Relaxed structures from a DFT study of the In vacancy at the P core of the 30° Shockley partial in InP (F-43m)

They can include metastable forms and reference structures, such as a clean host or a free molecule. Learned potentials proposed many of the starting structures, and made any amorphous part.

The defect in the dipole's cell (In287P288, charge -1), relaxed in r2SCAN:
575
Lattice="22.3452 -20.4671 0.9988 21.172 20.4671 -0.9253 0 0 16.707" pbc="T T T"
P 13.004 9.759 -0.425
P 17.872 6.339 -0.251
In 27.552 7.227 -0.251
In 15.429 10.616 -0.287
In 29.918 10.674 -0.318
P 15.463 13.182 -0.254
P 25.146 6.372 -0.199
In 20.29 7.2 -0.205
P 20.277 9.762 -0.212
P 27.524 9.785 -0.243
In 22.692 10.618 -0.199
P 22.698 13.177 -0.151
In 17.887 14.039 -0.169
In 25.106 14.034 -0.178
P 17.963 16.599 -0.069
P 25.136 16.587 -0.084
In 20.388 17.47 -0.041
In 27.993 -2.99 0.221
P 15.937 -7.194 0.377
P 32.974 -3.751 0.361
In 11.191 -6.478 0.538
In 32.949 -6.334 0.473
In 13.473 -2.644 0.534
P 11.249 -3.962 0.579
P 8.755 -7.251 0.658
In 6.359 -3.004 0.782
In 35.414 -2.929 0.849
P 6.419 -0.451 0.942
In 4.09 0.461 1.026
P 42.959 -0.437 1.115
In 40.565 0.431 1.179
P 4.432 2.999 1.245
P 35.618 -0.395 1.286
In 6.904 3.799 1.279
P 6.944 6.36 1.401
In 35.924 3.896 1.528
In 9.411 7.102 1.546
P 11.964 2.653 1.631
P 35.966 6.449 1.572
In 11.794 10.648 1.641
P 33.52 3.13 1.693
P 14.231 6.342 1.731
In 31.143 7.291 1.714
P 9.937 -0.687 1.842
In 14.272 3.778 1.802
P 28.761 6.383 1.831
In 16.654 7.197 1.826
P 16.648 9.762 1.809
P 31.127 9.836 1.751
P 16.707 -0.407 1.926
In 12.39 0.041 1.92
P 19.152 2.95 1.923
P 26.423 2.961 1.945
In 21.567 3.796 1.946
In 28.822 3.822 1.885
P 21.511 6.355 1.889
In 23.923 7.206 1.888
P 23.895 9.763 1.887
In 19.066 10.619 1.874
In 26.304 10.613 1.852
P 19.087 13.181 1.921
P 26.292 13.165 1.899
In 21.503 14.04 1.945
P 31.262 -0.458 1.97
In 19.153 0.388 2.032
P 21.563 16.6 2.045
In 23.977 17.467 2.024
P 24.155 -0.448 2.079
In 26.558 0.406 2.053
P 21.912 -3.835 2.247
P 19.529 -17.474 2.309
In 21.94 -16.617 2.258
P 22.006 -14.057 2.344
In 24.426 -13.214 2.34
In 21.986 -6.388 2.336
P 29.231 -3.855 2.341
In 24.327 -2.999 2.252
In 17.047 -2.921 2.289
In 33.504 0.661 2.333
In 17.195 -13.173 2.412
P 24.444 -10.654 2.371
P 17.191 -10.617 2.444
In 19.603 -9.782 2.385
In 26.87 -9.819 2.405
P 26.856 -7.258 2.374
P 19.573 -7.227 2.363
In 29.282 -6.415 2.444
In 31.649 -2.958 2.384
P 31.746 -10.763 2.528
In 14.732 -6.379 2.482
P 14.684 -3.834 2.469
In 12.368 -9.804 2.593
P 34.162 -7.238 2.587
In 9.93 -3.136 2.582
P 12.346 -7.259 2.65
In 7.521 -6.454 2.755
In 36.594 -6.407 2.822
P 7.527 -3.917 2.833
P 36.655 -3.845 2.92
In 7.823 0.395 2.918
In 39.102 -3.007 3.025
P 2.969 -0.439 3.124
P 39.367 -0.455 3.249
In 0.585 0.437 3.177
In 36.976 0.38 3.358
P 8.14 2.91 3.376
P 37.095 2.967 3.582
In 10.645 3.573 3.643
P 10.613 6.197 3.667
In 34.771 7.279 3.682
P 13.005 9.761 3.749
In 32.377 3.987 3.81
P 32.342 6.516 3.806
In 12.996 7.181 3.799
P 15.519 2.939 3.923
P 17.883 6.362 3.929
In 27.55 7.228 3.921
P 27.52 9.783 3.931
In 15.427 10.621 3.886
In 29.922 10.651 3.855
P 15.453 13.188 3.921
P 22.802 2.96 4.038
P 30.034 2.963 3.96
In 17.931 3.803 3.996
In 25.207 3.809 4.024
P 25.145 6.367 3.973
In 20.301 7.211 3.972
P 20.282 9.771 3.964
In 22.696 10.625 3.978
P 22.708 13.186 4.024
In 17.877 14.037 4.011
In 25.118 14.044 4
P 20.499 -0.436 4.109
In 15.651 0.374 4.127
In 22.909 0.405 4.136
In 30.115 0.382 4.096
P 17.94 16.597 4.12
P 25.175 16.605 4.092
In 20.361 17.466 4.14
P 27.726 -0.464 4.175
P 23.137 -17.471 4.344
In 25.566 -16.617 4.337
In 20.693 -2.981 4.326
P 13.236 -0.485 4.349
In 18.314 -16.615 4.408
P 25.637 -14.058 4.431
In 20.794 -13.202 4.439
P 23.201 -7.244 4.432
P 25.556 -3.854 4.36
P 18.294 -3.823 4.356
In 27.978 -3.008 4.402
P 18.382 -14.049 4.49
In 28.071 -13.228 4.477
P 28.097 -10.663 4.502
P 20.806 -10.642 4.472
In 23.224 -9.801 4.456
P 30.538 -7.256 4.547
In 18.362 -6.375 4.451
In 25.624 -6.41 4.45
P 32.987 -3.738 4.534
P 13.596 -10.646 4.648
In 15.994 -9.782 4.552
In 30.535 -9.839 4.591
P 15.963 -7.233 4.553
In 32.951 -6.325 4.644
In 13.492 -3.007 4.562
In 11.114 -6.37 4.727
P 8.729 -7.269 4.832
P 11.067 -3.798 4.768
In 6.42 -3.016 4.955
In 35.453 -2.971 5.019
P 6.693 -0.456 5.072
In 33.586 0.654 5.133
In 4.269 0.424 5.171
P 42.877 -0.439 5.308
In 40.489 0.437 5.384
P 4.45 2.981 5.414
P 35.834 -0.47 5.489
In 6.896 3.809 5.452
P 6.941 6.37 5.569
In 35.949 3.905 5.689
In 9.389 7.155 5.717
P 35.972 6.455 5.761
In 11.797 10.661 5.813
P 11.852 2.854 5.874
P 33.562 3.106 5.869
P 14.233 6.345 5.911
In 31.138 7.296 5.914
P 31.127 9.837 5.936
In 14.279 3.776 5.98
In 28.812 3.825 6.027
P 28.756 6.385 6.004
In 16.657 7.209 6.003
P 16.649 9.772 5.983
In 19.071 10.623 6.049
In 26.311 10.618 6.028
P 19.193 2.969 6.09
P 26.416 2.961 6.115
In 21.6 3.816 6.122
P 21.528 6.372 6.064
In 23.939 7.216 6.062
P 23.902 9.773 6.062
P 19.092 13.183 6.093
P 26.296 13.171 6.08
In 21.507 14.043 6.118
P 24.126 -0.451 6.246
P 16.97 -0.443 6.199
P 31.459 -0.387 6.175
In 19.358 0.416 6.217
In 26.521 0.404 6.242
P 21.567 16.603 6.211
In 23.978 17.475 6.188
In 21.926 -16.61 6.437
P 21.911 -3.836 6.429
In 24.325 -2.999 6.432
P 19.511 -17.468 6.488
P 22.001 -14.05 6.522
In 24.421 -13.201 6.518
P 24.445 -10.642 6.548
P 19.568 -7.226 6.547
In 21.982 -6.39 6.516
P 29.255 -3.834 6.514
In 17.103 -2.987 6.451
In 12.109 0.372 6.517
In 17.201 -13.17 6.597
P 17.191 -10.614 6.646
In 19.603 -9.781 6.568
In 26.874 -9.808 6.583
P 26.863 -7.246 6.551
In 29.294 -6.402 6.617
P 14.722 -3.87 6.616
In 31.675 -2.914 6.559
P 31.741 -10.726 6.7
In 12.374 -9.824 6.736
In 14.759 -6.415 6.657
P 12.361 -7.282 6.752
P 34.16 -7.228 6.762
In 7.527 -6.455 6.938
In 36.593 -6.406 7.009
P 7.526 -3.911 7.043
In 9.929 -3.113 6.971
P 36.644 -3.846 7.126
In 39.083 -2.99 7.214
P 2.991 -0.429 7.227
In 0.601 0.439 7.301
In 7.678 0.435 7.273
P 39.307 -0.436 7.473
In 36.915 0.46 7.612
P 8.092 2.96 7.572
P 9.936 -0.63 7.758
P 37.097 3.017 7.773
In 10.564 3.747 7.868
P 10.584 6.321 7.863
In 34.758 7.297 7.865
P 13.01 9.788 7.924
In 32.362 3.907 7.961
P 32.351 6.462 7.977
In 13.005 7.214 7.972
In 29.912 10.65 8.035
P 15.571 2.981 8.09
P 29.996 2.998 8.128
P 17.904 6.39 8.102
In 20.321 7.23 8.147
In 27.555 7.221 8.102
P 20.29 9.786 8.142
P 27.518 9.777 8.11
In 15.437 10.633 8.063
P 15.467 13.195 8.098
In 30.162 0.447 8.204
P 22.823 2.967 8.218
In 17.984 3.836 8.161
In 25.226 3.818 8.205
P 25.15 6.374 8.152
In 22.704 10.631 8.155
P 22.702 13.188 8.203
In 17.892 14.046 8.184
In 25.11 14.038 8.178
P 20.563 -0.434 8.334
P 27.765 -0.444 8.325
In 15.865 0.446 8.296
In 22.958 0.412 8.339
P 17.963 16.604 8.285
P 25.132 16.592 8.268
In 20.388 17.473 8.317
P 23.14 -17.47 8.51
In 25.568 -16.616 8.502
P 25.565 -3.841 8.538
In 20.701 -2.984 8.513
P 13.533 -0.482 8.458
In 18.327 -16.601 8.597
P 25.639 -14.058 8.599
In 20.799 -13.194 8.621
In 23.229 -9.794 8.638
P 23.205 -7.235 8.612
In 18.357 -6.382 8.642
In 25.628 -6.399 8.628
P 18.294 -3.83 8.561
In 27.989 -2.991 8.572
P 18.386 -14.037 8.678
In 28.074 -13.231 8.656
P 28.097 -10.665 8.68
P 20.811 -10.634 8.654
In 15.977 -9.766 8.749
P 30.534 -7.253 8.727
P 32.972 -3.745 8.713
In 13.551 -3.027 8.711
P 13.57 -10.613 8.841
In 30.532 -9.834 8.777
P 15.943 -7.208 8.771
In 32.949 -6.328 8.822
In 11.179 -6.552 8.886
P 11.227 -4.039 8.914
P 8.74 -7.279 9.007
In 6.353 -3.008 9.135
In 35.413 -2.926 9.202
P 6.398 -0.447 9.275
In 4.065 0.465 9.378
P 42.958 -0.435 9.479
In 40.564 0.432 9.536
P 35.615 -0.392 9.64
P 4.415 3.002 9.604
In 6.874 3.821 9.658
P 6.932 6.379 9.766
In 35.925 3.9 9.886
P 35.967 6.454 9.936
In 9.377 7.177 9.947
P 9.99 -0.618 10.003
P 11.918 2.964 9.977
In 11.798 10.669 9.996
P 33.52 3.134 10.051
In 14.338 3.845 10.147
P 14.26 6.399 10.077
In 31.149 7.303 10.072
P 31.134 9.851 10.111
In 28.826 3.829 10.242
P 21.541 6.388 10.242
P 28.767 6.392 10.188
In 16.683 7.242 10.178
In 23.951 7.231 10.242
P 16.662 9.798 10.162
P 23.916 9.788 10.241
In 19.083 10.641 10.229
In 26.324 10.637 10.206
P 31.257 -0.455 10.325
P 19.213 2.987 10.266
P 26.428 2.967 10.302
In 21.618 3.833 10.295
P 19.098 13.199 10.276
P 26.316 13.192 10.251
In 21.514 14.051 10.302
P 17.026 -0.425 10.405
In 19.404 0.438 10.427
In 26.564 0.409 10.414
In 12.254 0.473 10.42
P 21.573 16.609 10.4
In 23.989 17.474 10.386
P 24.158 -0.44 10.451
In 21.939 -16.614 10.614
P 21.916 -3.828 10.617
In 24.333 -2.992 10.613
P 19.529 -17.473 10.664
P 22.008 -14.054 10.699
In 24.429 -13.212 10.697
P 24.447 -10.651 10.725
In 19.603 -9.776 10.749
P 26.856 -7.254 10.728
P 19.57 -7.221 10.736
In 21.985 -6.384 10.698
P 29.23 -3.853 10.695
In 17.101 -2.97 10.652
In 31.647 -2.955 10.738
In 33.501 0.664 10.687
In 17.193 -13.16 10.78
P 17.187 -10.599 10.832
In 26.872 -9.815 10.763
In 29.284 -6.415 10.798
P 31.737 -10.709 10.897
P 34.164 -7.221 10.94
In 14.736 -6.329 10.87
P 14.686 -3.76 10.87
In 9.982 -3.067 10.899
In 12.372 -9.776 10.959
P 12.349 -7.222 11.026
In 7.545 -6.418 11.104
In 36.598 -6.399 11.175
P 7.576 -3.87 11.172
In 7.834 0.414 11.207
P 36.657 -3.838 11.273
In 39.104 -3.004 11.38
P 2.987 -0.435 11.493
In 0.597 0.437 11.537
P 39.367 -0.454 11.605
In 36.975 0.38 11.712
P 8.155 2.919 11.725
P 37.098 2.966 11.936
In 10.635 3.669 12.043
In 34.774 7.299 12.04
P 10.61 6.266 12.056
In 13.01 7.214 12.148
P 13.009 9.788 12.103
In 32.379 3.998 12.167
P 32.347 6.529 12.164
In 15.435 10.637 12.242
In 29.937 10.696 12.21
P 15.587 3.017 12.258
P 30.036 2.97 12.317
In 17.993 3.857 12.33
P 17.913 6.408 12.278
P 25.159 6.384 12.331
In 20.33 7.241 12.325
In 27.563 7.25 12.277
P 20.301 9.797 12.319
P 27.538 9.809 12.287
In 22.715 10.645 12.333
P 15.457 13.202 12.277
In 15.822 0.472 12.439
P 22.815 2.973 12.401
In 25.219 3.824 12.383
P 22.727 13.203 12.379
In 17.883 14.045 12.366
In 25.14 14.062 12.357
P 25.21 16.62 12.443
P 27.726 -0.459 12.538
In 22.945 0.418 12.533
In 30.116 0.388 12.454
P 17.946 16.604 12.474
In 20.369 17.468 12.497
P 20.538 -0.421 12.562
P 13.378 -0.225 12.618
P 23.137 -17.47 12.699
In 25.563 -16.617 12.703
P 25.559 -3.849 12.72
In 20.698 -2.973 12.7
In 18.317 -16.617 12.762
P 18.387 -14.051 12.845
P 25.637 -14.058 12.789
In 20.798 -13.201 12.795
P 20.811 -10.64 12.83
In 23.228 -9.799 12.812
P 23.205 -7.241 12.789
In 18.358 -6.364 12.827
In 25.627 -6.406 12.807
P 18.291 -3.811 12.755
In 27.981 -3.004 12.759
In 28.069 -13.224 12.852
P 28.097 -10.66 12.863
In 15.982 -9.72 12.93
P 30.538 -7.246 12.91
P 32.987 -3.736 12.888
In 13.45 -2.819 12.943
P 13.598 -10.621 13.011
In 30.532 -9.826 12.973
P 15.935 -7.153 12.965
In 32.953 -6.322 13.002
In 11.117 -6.251 13.083
P 11.048 -3.649 13.142
P 8.751 -7.215 13.187
In 6.462 -2.992 13.314
In 35.453 -2.97 13.374
P 6.775 -0.441 13.418
In 4.332 0.42 13.528
In 33.587 0.657 13.486
P 42.886 -0.438 13.665
In 40.495 0.434 13.739
P 35.833 -0.47 13.843
P 4.463 2.979 13.77
In 6.914 3.786 13.823
P 6.951 6.354 13.929
In 35.95 3.907 14.041
P 12.027 2.702 14.131
P 35.976 6.458 14.111
In 9.399 7.139 14.132
P 33.564 3.108 14.221
In 11.797 10.656 14.178
In 14.336 3.837 14.327
P 14.249 6.39 14.254
In 31.143 7.321 14.268
P 16.658 9.785 14.338
P 31.135 9.867 14.289
P 19.181 2.986 14.447
In 28.814 3.837 14.383
P 21.529 6.377 14.421
P 28.763 6.399 14.359
In 16.674 7.226 14.358
In 23.942 7.225 14.419
P 23.913 9.782 14.418
In 19.079 10.632 14.406
In 26.322 10.639 14.385
P 19.099 13.191 14.448
P 26.322 13.194 14.436
P 31.463 -0.386 14.529
P 12.536 0.553 14.501
P 26.419 2.968 14.476
In 21.597 3.819 14.481
In 21.515 14.049 14.472
In 23.997 17.478 14.539
P 16.852 -0.396 14.618
P 24.133 -0.447 14.639
In 19.278 0.44 14.628
In 26.527 0.411 14.612
P 21.581 16.607 14.563
P 19.514 -17.472 14.84
In 21.928 -16.614 14.794
P 21.914 -3.835 14.794
In 24.328 -2.997 14.793
In 17.047 -2.938 14.816
P 22.003 -14.054 14.876
In 17.203 -13.165 14.944
In 24.421 -13.203 14.875
P 24.448 -10.644 14.902
In 19.608 -9.776 14.924
In 26.875 -9.808 14.943
P 19.572 -7.221 14.911
P 26.867 -7.246 14.906
In 21.986 -6.389 14.873
P 29.258 -3.83 14.871
In 31.678 -2.913 14.915
P 17.196 -10.608 14.989
In 29.295 -6.396 14.978
P 31.743 -10.738 15.075
In 12.375 -9.767 15.088
P 12.349 -7.212 15.1
P 34.161 -7.232 15.119
In 14.706 -6.241 15.056
P 14.611 -3.642 15.075
In 7.551 -6.399 15.3
In 36.593 -6.407 15.366
P 7.584 -3.857 15.406
In 9.954 -2.875 15.403
P 36.644 -3.847 15.481
In 39.084 -2.992 15.568
P 3.021 -0.428 15.574
In 0.624 0.435 15.652
In 7.807 0.352 15.674
P 39.307 -0.438 15.825
P 8.128 2.91 15.912
In 36.915 0.458 15.964
P 37.098 3.015 16.124
In 10.664 3.474 16.204
P 10.626 6.139 16.198
In 34.759 7.302 16.209
P 10.113 -0.468 16.334
In 32.364 3.911 16.311
P 32.353 6.466 16.325
In 12.988 7.176 16.33
In 15.138 0.37 16.409
P 15.49 2.934 16.442
P 29.998 3 16.48
In 17.923 3.767 16.524
In 30.17 0.45 16.558
P 22.804 2.963 16.58
In 25.213 3.814 16.562
P 20.493 -0.433 16.717
P 27.777 -0.443 16.682
In 22.903 0.408 16.708
P 23.147 -17.473 16.865
In 18.328 -16.607 16.946
In 25.576 -16.623 16.857
P 18.262 -3.808 16.911
P 25.572 -3.844 16.892
In 20.671 -2.985 16.862
P 25.64 -14.063 16.953
P 18.389 -14.044 17.021
In 20.8 -13.199 16.973
In 28.077 -13.243 17.01
P 28.098 -10.674 17.035
P 20.815 -10.64 17.004
In 23.231 -9.797 16.99
P 23.211 -7.24 16.963
In 18.349 -6.359 16.994
In 25.632 -6.401 16.981
In 15.973 -9.754 17.077
In 30.533 -9.839 17.141
P 30.534 -7.258 17.085
P 13.569 -10.607 17.176
